Simulation summary

## hexagonal WSiC₂ [P6₃mc]
GGA-PBEsol results
density of states within about 0.4 eV of the Fermi level: 0.439 states/eV per atom

## orthorhombic GaAlAs₂ [Pmc2₁]
PET-OMat-S (machine-learned potential) results
bulk modulus: 63 GPa

## orthorhombic TiWO₅ [Amm2], (001) biaxial strain, ε = -2.4%
r²SCAN results
theoretical band gap: 0.0 eV

## VSe2, sheet, on the lattice of NbSe2
GGA-PBE results
largest spin moment on one atom: 0.971 μB

## orthorhombic Ag₂ZnSnTe₄ [Fmm2]
GGA-PBEsol results
energy relative to the I-4 order: 16.99 meV/atom

## monoclinic Ba₂Al₄AsP₃ [P2₁], uniaxially strained by -1.5% along [100]
GGA-PBE results
theoretical smallest direct gap: 1.110 eV

## WVSe4 [Cmmm]
GGA-PBE results
density: 7.163 g/cm³
mean distance to the nearest neighbour: 2.482 Å
lattice constant a: 8.604 Å
lattice constant b: 8.756 Å
lattice constant c: 3.389 Å
mean distance from the Se site to its 3 nearest neighbours: 2.497 Å

## PbFI, atomically thin sheet
vdW-DF-cx results
ionization energy: 6.5 eV

## monoclinic Cd₄AgGaO₆ [P2/m]
r²SCAN results
remark: doubtful
density of states within about 0.4 eV of the Fermi level: 0.092 states/eV per atom

## B2 AuZn
GGA-PBEsol results
remark: without LO-TO splitting
highest zone-center phonon frequency: 143 cm-1

## TiTaAl6 [Cmmm], +3% biaxial strain in the (010) plane
LAK results
density of states within about 0.2 eV of the Fermi level: 0.314 states/eV per atom

## cubic Al₃BAs₄ [P-43m]
r2SCAN+D3(BJ) results
volume: 20 Å³/atom

## tetragonal MgZnTe₂ [P-4m2], (001) biaxial strain, ε = +2%
PET-MAD-S 1.6 (machine-learned potential) results
energy relative to the unstrained cell: 3.531 meV/atom
mean in-plane stress, positive in tension: 0.873 GPa

## MgNiO2 [R-3m]
r²SCAN results
remark: doubtful: it includes the strain energy of another functional's geometry
formation energy: -2.1 eV/atom

## orthorhombic SrInPb [Pnma]
PBE+D3(BJ) results
density of states within about 0.4 eV of the Fermi level: 0.405 states/eV per atom

## zinc-blende NiN
GGA-PBEsol results
remark: doubtful
density: 6.226 g/cm³